Task: estimate the HSE06@PBE result for a (110) film of InAs (about 9 Å thick, with Sb for the outermost As).
Answer: electron affinity χ 3.58 eV

Task: estimate the DFT-LDA result for the (11-20) surface of Sn2CGe (space group R3m) (5.8 Å film).
Answer: electron affinity χ 4.39 eV

Task: estimate the r2SCAN+rVV10 result for a sheet of ordered GaSe₀.₅S₀.₅ (space group No. 160) (2L) (remark: doubtful).
Answer: electron affinity χ 3.68 eV

Q: What does DFT (PBE) give for a (100)-oriented surface of GeSc₂Te₄ (space group No. 119) (5.9 Å slab)?
A: The electron affinity χ is 4.20 eV.

Q: What does DFT (PBE) give for the (110) surface of ZnTe (space group F-43m) (6.6 Å film)?
A: The electron affinity χ is 3.56 eV.
Experiment gives ZnTe (zincblende, F-43m) an electron affinity of 3.53 eV (300 K).

Task: estimate the DFT (PBEsol) result for a (100)-oriented surface of ordered In₀.₇₅Ga₀.₂₅Te (space group No. 121) (4.1 Å slab).
Answer: electron affinity χ 4.42 eV

Q: What does PBE+D3(BJ) give for a sheet of W2SSe3 (space group Pmn21) (2 layers) (remark: doubtful)?
A: The electron affinity χ is 4.05 eV.

Q: What does DFT (PBEsol) give for a sheet of ordered BiSbSe₀.₅S₀.₅Te₂ (remark: doubtful)?
A: The electron affinity χ is 4.16 eV.

Task: estimate the rSCAN result for a (0001) film of dirhodium trisulfide (t ≈ 8 Å, outermost Rh atoms replaced with In).
Answer: electron affinity χ 4.43 eV

Task: estimate the HSE06@PBE result for the (11-20) surface of Zn2SSe (space group P3m1) (3.9 Å film).
Answer: electron affinity χ 2.88 eV

Task: estimate the DFT (PBE) result for a (010)-oriented surface of ordered Ga₀.₅Al₀.₅BN₂ (space group No. 8) (5.7 Å slab).
Answer: electron affinity χ 2.86 eV

Q: What does DFT (PBE) give for a (001)-oriented surface of diamond-cubic germanium (space group No. 227) (hydrogen-terminated film, 4.3 Å thick)?
A: The electron affinity χ is 3.44 eV.

Q: What does DFT-LDA give for a sheet of InS (space group C2/m) (3 layers)?
A: The electron affinity χ is 4.28 eV.

Q: What does HSE06 hybrid DFT give for a neutral S-site vacancy (V_S) (site 1 of 3) in a sheet of ordered HfS₁.₅Se₀.₅ (36-atom host supercell) (remark: doubtful)?
A: The electron affinity χ is 4.63 eV.

Task: estimate the HSE06@PBE result for a (100)-oriented surface of hafnium(IV) oxide (space group No. 29) (10.4 Å slab).
Answer: electron affinity χ 2.33 eV
Measurements on HfO2 (phase not stated) find an electron affinity of 2.7 eV.

Task: estimate the r2SCAN+rVV10 result for a sheet of TiSnSe₄ (space group No. 11) (thickness 1 layer).
Answer: electron affinity χ 5.40 eV

Task: estimate the PW91 result for the (11-20) surface of AgBiS2 (space group R-3m) (4.0 Å film).
Answer: electron affinity χ 3.49 eV

Task: estimate the HSE06@PBE result for the (0001) surface of GaAlO3 (space group R-3) (4.5 Å film).
Answer: electron affinity χ 2.82 eV

Task: estimate the DFT (PBE) result for a sheet of Hf₃S₃Te₂Se.
Answer: electron affinity χ 4.72 eV

Task: estimate the RPBE result for a (001)-oriented surface of BaSeS₃ (space group No. 11) (20.4 Å slab).
Answer: electron affinity χ 3.73 eV

Task: estimate the r2SCAN meta-GGA result for a (100)-oriented surface of ordered In₀.₆Al₀.₄As₀.₄Sb₀.₆ (space group No. 44) (4.4 Å slab).
Answer: electron affinity χ 3.84 eV

Task: estimate the DFT-LDA result for a sheet of WSSe (space group Cm) (3 layers) (remark: doubtful).
Answer: electron affinity χ 3.66 eV

Q: What does RPBE give for the (010) surface of NbVO5 (space group Cm) (9.3 Å film)?
A: The electron affinity χ is 4.82 eV.

Q: What does PBE+D3(BJ) give for a sheet of 4H-stannic sulfide (thickness 1 layer)?
A: The electron affinity χ is 5.19 eV.
When SnS2 (P-3m1) is measured, the electron affinity is 4.2 eV.